Simulation summary

rutile germanium oxide, Y$_{\mathrm{Ge}}$, charge 0, spin 1/2, about Cs symmetry, nucleus: Ge with 6 O at 1.88 to 1.91 Å, 4.28 Å from the atom with the most spin, mean of 2 alike / PBEsol on HSE06 geometries / ⁷³Ge NQCC (eQV_zz/h): 16.1 MHz / N↑ − N↓ in the atom's Voronoi cell: -0.001 electrons
β-Si3N4 (P63/m), C on Si's site next to Ge on Si's site, charge -1, spin 1/2, about C1 symmetry, nucleus: Ge with 4 N at 1.81 to 1.88 Å, part of the defect, 3.02 Å from the atom with the most spin / HSE / ⁷³Ge NQCC (eQV_zz/h): 17.1 MHz / nuclear quadrupole coupling asymmetry η: 0.81 / N↑ − N↓ in the atom's Voronoi cell: 0.043 electrons / site-projected net spin of s character (PAW sphere): 0.021 electrons / site-projected net spin of p character (PAW sphere): 0.020 electrons / atomic d spin population ρ$_d$ (PAW sphere): 0.001 electrons
wurtzite aluminium nitride, Va$_{\mathrm{N}}$-Ge$_{\mathrm{Al}}$ complex, charge -1, spin 1/2, about Cs symmetry, nucleus: Ge with 3 N at 1.98 to 2.01 Å, part of the defect, 2.86 Å from the atom with the most spin / r²SCAN on HSE06 geometries (remark: this charge is never the stable one) / ⁷³Ge NQCC (eQV_zz/h): 50.8 MHz / N↑ − N↓ in the atom's Voronoi cell: 0.091 electrons
monoclinic gallia, Ge$_{\mathrm{Ga}}$-C$_{\mathrm{O}}$ complex, charge 0, spin 1/2, on the Ga site with 4 O at a mean 1.84 Å and the O site with 3 Ga at a mean 1.87 Å, about C1 symmetry, nucleus: Ge with 3 O at 1.79 to 1.81 Å and 1 C at 1.83 Å, part of the defect, 1.83 Å from the atom with the most spin / DD-PBE0 on HSE06 geometries / ⁷³Ge NQCC (eQV_zz/h): 65.5 MHz / N↑ − N↓ in the atom's Voronoi cell: 0.021 electrons
A-type lanthanum(III) oxide, N$_{\mathrm{O}}$-Ge$_{\mathrm{La}}$ complex, charge +1, spin 1/2, on the O site with 4 La at a mean 2.39 Å, about C1 symmetry, nucleus: Ge with 3 O at 1.78 to 1.82 Å and 1 N at 1.83 Å, part of the defect, 1.83 Å from the atom with the most spin / r²SCAN on HSE06 geometries (remark: this charge is never the stable one) / ⁷³Ge NQCC (eQV_zz/h): -39.0 MHz / N↑ − N↓ in the atom's Voronoi cell: -0.001 electrons
cubic diamond (carbon), O$_{\mathrm{C}}$-Ge$_{\mathrm{C}}$ complex, charge -1, spin 1/2, about C1 symmetry, nucleus: Ge with 1 O at 1.71 Å and 4 C at 1.81 to 2.24 Å, part of the defect, 2.57 Å from the atom with the most spin / DD-PBE0 on HSE06 geometries / ⁷³Ge NQCC (eQV_zz/h): -38.5 MHz / N↑ − N↓ in the atom's Voronoi cell: 0.004 electrons
monoclinic zirconium oxide, La$_{\mathrm{Zr}}$-Ge$_{\mathrm{Zr}}$ complex, charge 0, spin 1/2, about C1 symmetry, nucleus: Ge with 6 O at 1.87 to 2.03 Å, part of the defect, 2.92 Å from the atom with the most spin / PBEsol on HSE06 geometries (remark: a lower, rearranged state exists) / ⁷³Ge NQCC (eQV_zz/h): 5.59 MHz / N↑ − N↓ in the atom's Voronoi cell: -0.003 electrons
α-quartz SiO2 (P3221), Ga on Si's site next to Ge on Si's site, charge 0, spin 1/2, about C1 symmetry, nucleus: Ge with 4 O at 1.71 to 1.81 Å, part of the defect, 1.81 Å from the atom with the most spin / HSE (remark: HSE06, which gave the structure, may spread the hole too far) / ⁷³Ge NQCC (eQV_zz/h): -36.6 MHz / nuclear quadrupole coupling asymmetry η: 0.10 / N↑ − N↓ in the atom's Voronoi cell: -0.009 electrons / site-projected net spin of s character (PAW sphere): -0.006 electrons / site-projected net spin of p character (PAW sphere): -0.013 electrons / atomic d spin population ρ$_d$ (PAW sphere): 0.004 electrons